Simulation summary

Compound  Symmetry  Case  Functional  Result
CoNiPt  P2/m  -  r²SCAN  ΔEf -0.1 eV atom⁻¹
Cs2AuH2  I4/mmm  (001) surface  r2SCAN+rVV10  work function Φ 1.8 eV